Simulation summary

Compound & Symmetry & Case & Method & Result \\
\hline
silicon & Fd$\bar{3}$m, no. 227 & perfect 60° dislocation with an interstitial Na at its core,, Burgers vector 1/2⟨110⟩, line along ⟨110⟩, glide plane (111), core structure: glide set, with a 5/7 ring and its core atoms paired along the line, one defect per 15.4 Å of line & r²SCAN & nearest-neighbour distance of Na in the bulk, charge state +1 2.51 angstrom; Lowdin charge of Na, bulk defect in charge state +1 0.76 e \\
gallium nitride & P6$_{3}$mc, no. 186 & Na interstitial at a threading edge dislocation, Burgers vector 1/3⟨11-20⟩, line along [0001], glide plane (1-100), core structure: 5/7 ring, one defect per 10.4 Å of line & r²SCAN & nearest-neighbor distance of Na at the dislocation core, charge state +1 2.24 angstrom; Löwdin atomic charge of Na at the dislocation core (defect charge state +1) 0.84 e; separation between the most favourable binding site and the centre of the dislocation core in charge state +1 1.3 angstrom; excess Voronoi cell volume in the defect-free core at its preferred segregation site (charge state +1) 4.6 % \\